Calculated properties

| formula | space group | functional | remark | result |
|---|---|---|---|---|
| InCd2AgS4 | I-42m, #121 | WC | - | hole mass (harmonic mean over directions) 0.272 m_e |
| HgCdMg2Te4 | Pm, #6 | DFT-PBEsol | - | hole mass (harmonic mean over directions) 0.269 m_e; shear modulus (Hill average) 9.22 GPa; Young's modulus (Hill average) 24.03 GPa; highest zone-centre vibration of the computed cell 265.2 cm⁻¹; energy of mixing from MgCdTe2 and MgHgTe2 in the Amm2 structure -0.021 meV/atom; Poisson's ratio (Hill average) 0.304 |
| Pt2HfS6 | C2/m, #12 | DFT (LDA) | - | hole mass (harmonic mean over directions) 1.388 m_e |
| CaSr2BaSeS3 | Pm, #6 | SG4 | - | hole mass (harmonic mean over directions) 0.489 m_e |
| Cs2Ag2ZnHgSe4 | C222 | rev-vdW-DF2 | doubtful: the gap is so narrow that the bands may be inverted | hole mass (harmonic mean over directions) 0.321 m_e |
| Li4NI | P4/nmm, #129 | rVV10 | - | hole mass (harmonic mean over directions) 1.052 m_e |
| ScYNa2SeS3 | Pm, #6 | r2SCAN+D3(BJ) | - | hole mass (harmonic mean over directions) 0.537 m_e |
| ZrSr6O8 | Fm-3m, #225 | DFT-PBEsol | doubtful | hole mass (harmonic mean over directions) 1.292 m_e |
| GeN3Cl | P21/m, #11 | DFT-PBEsol | doubtful | hole mass (harmonic mean over directions) 1.138 m_e |
| SrCa2Cd3O6 | C2/m | DFT-r2SCAN | doubtful | hole mass (harmonic mean over directions) 1.008 m_e |
| InScLa2O6 | R-3, #148 | MS-PBEl | doubtful | hole mass (harmonic mean over directions) 1.218 m_e |
| PbAg2SrCl6 | R-3, #148 | DFT-r2SCAN | doubtful | hole mass (harmonic mean over directions) 2.664 m_e |
| NaTl2NbSe4 | I-42m | vdW-DF-cx | doubtful | hole mass (harmonic mean over directions) 0.498 m_e |
| ordered Sr0.5Ca0.5N6 | F222, #22 | SG4 | doubtful | hole mass (harmonic mean over directions) 5.095 m_e |
| BiAu3La3SbPH3 | R3, #146 | DFT-PBEsol | - | hole mass (harmonic mean over directions) 0.203 m_e; shear modulus (Hill average) 42.06 GPa; Young's modulus (Hill average) 107.4 GPa; elastic constant C11 160.3 GPa; elastic constant C12 61.73 GPa; elastic constant C13 49.75 GPa |
| Sb3AlNAs3 | Cm, #8 | DFT-r2SCAN | doubtful: it relaxed to a cell whose proportions differ from the given one's by over 8% | hole mass (harmonic mean over directions) 0.545 m_e |
| RbSiH2 | C2, #5 | DFT (LDA) | - | hole mass (harmonic mean over directions) 2.199 m_e |
| LuGe2NbO8 | I-4, #82 | DFT-r2SCAN | doubtful | hole mass (harmonic mean over directions) 1.601 m_e |
| GaAl4As3Sb2 | R3m | DFT-r2SCAN | - | hole mass (harmonic mean over directions) 0.198 m_e |
| ordered Ge0.2Si0.8C | I-4, #82 | DFT-PBEsol | - | hole mass (harmonic mean over directions) 0.469 m_e; shear modulus (Hill average) 179.0 GPa; Young's modulus (Hill average) 420.1 GPa; elastic constant C11 416.6 GPa; elastic constant C12 93.51 GPa |
| Al4As3Sb | P-4m2 | DFT-PBEsol | - | hole mass (harmonic mean over directions) 0.221 m_e; shear modulus (Hill average) 36.09 GPa; Young's modulus (Hill average) 91.73 GPa; elastic constant C11 122.4 GPa; elastic constant C12 28.00 GPa |
| BaPdH2 | R-3m | BEEF-vdW | - | hole mass (harmonic mean over directions) 0.473 m_e; shear modulus (Hill average) 7.51 GPa; Young's modulus (Hill average) 20.63 GPa; elastic constant C11 51.63 GPa; elastic constant C12 21.46 GPa |
| SrCaCl2Br2 | P-1 | DFT-r2SCAN | doubtful | hole mass (harmonic mean over directions) 1.769 m_e |
| HgZn3SeTe3 | Amm2 | r2SCAN+D4+SOC | - | hole mass (harmonic mean over directions) 0.130 m_e |